Simulation summary

Compound	Space group	System	Functional	Remark	Result
La4ON	P4/nmm	-	r2SCAN	-	computed electronic band gap 0.0 eV
Sn5GeO12	Pmmm, #47	-	r2SCAN+rVV10	-	V/N 12 Å³ per atom
CuGeSiP3	Cm, #8	V_P center	a hydrogen-like model (on r2SCAN's band mass)	a hydrogen-like estimate	HSE06 defect acceptor level above the VBM 0.05 eV; ΔE between deepest V_anion level and nearest band edge (HSE06) 0.05 eV
Y2MnOs3	P63/mmc	-	r2SCAN	-	E_f -0.3 eV per atom
LiMoO2	P-1	-	r2SCAN	-	shear modulus μ 104 GPa; elastic modulus (E) 258 GPa
Rb2Te3	Cmc21, #36	-	r2SCAN+rVV10	-	E_f -0.9 eV per atom
KHf2N3	I4/mmm, #139	species: K N2, start: crystal	r2SCAN	-	maximum weight loss as K 8.9 %; relative mass loss Δm/m_0 on full N2 removal 9.6 %
NaBaMg2Cl7	Imma, #74	-	r2SCAN+rVV10	-	E_f -2.4 eV per atom